Compound & Space group & Case & Method & Remark & Density of states within about 0.2 eV of the Fermi level [states/eV per atom] \\
\hline
cubic TaN & - & - & LDA & doubtful & 0.381 \\
monoclinic NiAuSn$_{6}$Bi$_{2}$ & C2 & -0.75% equibiaxial strain in (010) & rev-vdW-DF2 & - & 0.448 \\